Computed values

A-type scandium oxide, uniaxial [112̄0] strain of +3.6% / PBEsol / a 3.330 Å / c-axis lattice parameter 5.539 Å / D_calc 4.187 g/cm3 / average distance from each atom to its closest neighbor 2.074 Å / minimum distance from Sc to its nearest neighbors 2.033 Å / maximum first-shell Sc–neighbour separation r_max 2.474 Å; vs experiment: unstrained Sc2O3 (Ia-3): density 3.864 g/cm³ (powder, given as specific gravity)